Simulation summary

monoclinic HfO$_2$(001) (aminated, bridging NH$_2$: 3.8 nm⁻², bridging OH: 3.8 nm⁻²), reaction N-H* + MoO2Cl2 → N-MoO2Cl* + HCl at a full inhibitor layer of aniline (bound by aniline + NH2* → C6H6N* + NH3; 3.8 per nm²), less one molecule per cell,, 1.06 nm² cell, gas at 10 Pa; transition-state theory on ωB97M-V//r²SCAN+rVV10 (remark: not checked against measurements; an unconfirmed saddle; the slab has a lower form; with estimated vibrations); log10 of the net rate per site in s⁻¹, ignoring competing reactions (250 °C): 4.2; log10 of the net rate per site in s⁻¹, ignoring competing reactions (400 °C): 4.1; log10 of the net rate per site in s⁻¹, ignoring competing reactions (550 °C): 3.8